First-principles data

When IrCo5 in P-62m is calculated with PBEsol+DMFT, the largest persistent d-electron local moment in the paramagnet is 0.719 Bohr magnetons and the largest instantaneous d-electron local moment is 1.628 Bohr magnetons.
When the (110) face of inverse Heusler AlFeMn$_{2}$ (6.0 Å film) is calculated with PBEsol+DMFT, the largest persistent d-electron local moment in the paramagnet is 3.152 Bohr magnetons and the largest instantaneous d-electron local moment is 3.385 Bohr magnetons.
When TiZrAs in I4/mmm, #139 is calculated with PBEsol+DMFT, the largest persistent d-electron local moment in the paramagnet is 0.201 Bohr magnetons, the largest instantaneous d-electron local moment is 1.644 Bohr magnetons and the quasiparticle mass renormalisation is 1.196.
When the (10$\bar{1}$0) face of Al$_{3}$RhNb$_{2}$ in P6$_{3}$/mmc, #194 (4.5 Å film) is calculated with PBEsol+DMFT, the largest persistent d-electron local moment in the paramagnet is 0.213 Bohr magnetons, the largest instantaneous d-electron local moment is 1.768 Bohr magnetons and the quasiparticle mass renormalisation is 1.127.